1. BaSrBi2S5 (Cm): r2SCAN+D3(BJ)-ATM (remark: doubtful: it includes the strain energy of another functional's geometry) E_form -1.3 eV per atom
2. Na2Pt3Se4 (Fmmm): PBEsol lowest ω_opt(Γ) (< 0 if imaginary) -44.66 1/cm
3. RbY2InS4 (P-6m2): BEEF-vdW (remark: without LO-TO splitting) highest Γ-point phonon frequency 300 1/cm
4. Hf2S3Se (Pm): PET-MAD-S 1.6+D3(BJ) (machine-learned potential) (remark: without LO-TO splitting) highest Γ-point phonon frequency 320 1/cm
5. CoAl4 (I4/mmm), +2.25% shear strain between [110] and [001]: optB88-vdW DOS within ~0.2 eV of E_F 0.422 states/eV per atom
6. ZnCdHgO3 (P1): ωB97X (remark: doubtful: it includes the strain energy of another functional's geometry) mixing enthalpy with respect to Cc ZnCd2O3 and Cc ZnHg2O3 -6.640 meV atom⁻¹
7. TaVPt2Al2 (P-4m2): MACE-MPA-0 (machine-learned potential) Hill-averaged shear modulus G_H 33.11 GPa, Young's modulus E in the Hill approximation 92.40 GPa, C11 196.7 GPa, C12 108.8 GPa, C13 130.9 GPa, C33 190.2 GPa
8. TiPdIrAu (I-4m2), on the lattice of TiPdNiAu: PBEsol basal-plane ρλ 15.18 10⁻¹⁶ Ω m², (ρλ)_c 8.999 10⁻¹⁶ Ω m²
9. GaAl3N2Sb2 (Cmm2): LDA (remark: without LO-TO splitting) highest Γ-point phonon frequency 750 1/cm
10. NaAcTe2 (P63/mmc): PET-MAD-S 1.6 (machine-learned potential) mean atomic volume 37 A^3/atom
11. Sn2TaSe4Te2 (C2/m), +1% biaxial strain in the (001) plane, other dimensions held: rVV10 lowest ω_opt(Γ) (< 0 if imaginary) -78.73 1/cm
12. Cu2IrHg (P4/mmm), on the lattice of Cu2IrZn: HSE06 (remark: without LO-TO splitting) highest Γ-point phonon frequency 259 1/cm
13. Sn4Ge7Pb (P3m1): PET-OMat-S (machine-learned potential) C44 21.92 GPa, ν_VRH 0.260, longitudinal sound speed in the polycrystalline material 3.708 km/s, polycrystalline shear wave velocity 2.112 km/s, Debye temperature derived from elastic moduli 225.8 K
14. MgZnCd2Se4 (Cm): PBEsol direction-averaged hole mass m_h (harmonic mean) 0.253 m_0, Hill-averaged shear modulus G_H 17.58 GPa, Young's modulus E in the Hill approximation 47.51 GPa, largest normal-mode wavenumber at the simulation cell's Brillouin-zone center 287.4 1/cm, ν_VRH 0.351, longitudinal sound speed in the polycrystalline material 3.909 km/s
15. ordered Ta0.5Nb0.5 (Fd-3m): BEEF-vdW bulk elastic modulus 183 GPa
16. RuPt (P-3m1): r2SCAN basal-plane resistivity due to electron-phonon scattering at 300 K 12.56 μΩ-cm, phonon-limited electrical resistivity ρ_c at 300 K 25.93 μΩ-cm, electron-phonon coupling constant λ 0.694, electron mean free path λ (300 K) 4.258 nm